outward diffusion of B at the Si-terminated hexagonal MoSi₂(101̄1) surface, 1.4 B atoms/nm², from its most stable site up to 2.15 Å deep to that on the surface
functional: BEEF-vdW on rescaled rev-vdW-DF2 geometries
remark: not checked against measurements; not the effective barrier, as the route passes a lower minimum that would trap the atom
energy of the saddle point relative to the starting site (without zero-point energy): 0.76 eV